{"compound": "monoclinic ordered Hf₀.₅Zr₀.₅Si₂C₃", "space_group": "Cm, no. 8", "system": "ε_biax = +2% in the (001) plane", "method": "GW (G₀W₀@r2SCAN)", "theoretical E_g (direct) [eV]": 1.038}
{"compound": "Cd3Ga3Si2SbO14", "space_group": "P321", "method": "WC", "theoretical E_g (direct) [eV]": 2.283}
{"compound": "NaHSe", "space_group": "P21/m", "method": "HSE06", "theoretical E_g (direct) [eV]": 3.505}
{"compound": "tetragonal AsIn₃P₂", "space_group": "I-4m2, no. 119", "method": "r2SCANh", "theoretical E_g (direct) [eV]": 1.101}